With r2SCAN+rVV10, we obtain for monoclinic AuSbTe (C2/c) a G-modulus of 25.3 GPa, a Young's modulus (Y) of 62.2 GPa, a negative ratio of transverse to axial strain of 0.23, a volumetric mass density of 9.09 g/cm³, a modulus of hydrostatic compression of 36.0 GPa and a universal anisotropy index (5G_V/GR + KV/KR − 6) of 1.1.